Computed values

Calculations on HfTiW2Mo2 [Imm2, no. 44] (under biaxial strain of -1% in the (001) plane) with SevenNet-l3i5 (machine-learned potential) yield an energy difference ΔE with respect to the unstrained lattice of 2.228 meV/atom and an average in-plane stress (tensile positive) of -1.994 GPa.
With r2SCAN+D3(BJ), we obtain for Hf3Zr2S3Se7 [P3m1] (+1.5% biaxial strain in the (0001) plane) an energy difference ΔE with respect to the unstrained lattice of 5.036 meV/atom and an average in-plane stress (tensile positive) of 2.155 GPa.
Calculations on ordered Ge0.5Si2.5N4 [Pm, no. 6] (under biaxial strain of +1% in the (001) plane) with PBEsol yield an energy difference ΔE with respect to the unstrained lattice of 2.935 meV/atom and an average in-plane stress (tensile positive) of 4.341 GPa.
With MEAM (force field), we obtain for NiAl7 [I4/mmm, no. 139] (under biaxial strain of +2.4% in the (001) plane) an energy difference ΔE with respect to the unstrained lattice of 6.730 meV/atom and an average in-plane stress (tensile positive) of 2.902 GPa.
With Vashishta (force field), we obtain for silicon(IV) oxide [I4/mmm, no. 139] (uniaxial strain ∥ [100]: -3%, transverse dimensions constant) an energy difference ΔE with respect to the unstrained lattice of 2.864 meV/atom and a uniaxial stress (+ tensile, − compressive) of -1.540 GPa.
With MACE-MPA-0 (machine-learned potential), we obtain for Pt2NiGe2 [Amm2] (+1% uniaxial strain along [100]) an energy difference ΔE with respect to the unstrained lattice of 0.653 meV/atom and a uniaxial stress (+ tensile, − compressive) of 1.341 GPa.
With PBE, we obtain for ordered CoGe0.25Si0.75 [R3, no. 146] (biaxially strained by +1.5% in the (0001) plane, cell otherwise fixed) an energy difference ΔE with respect to the unstrained lattice of 6.947 meV/atom and an average in-plane stress (tensile positive) of 6.462 GPa.
With SevenNet-0 (machine-learned potential), we obtain for Co2B [I4/mcm] (+1% biaxial strain in the (001) plane) an energy difference ΔE with respect to the unstrained lattice of 1.921 meV/atom and an average in-plane stress (tensile positive) of 3.432 GPa.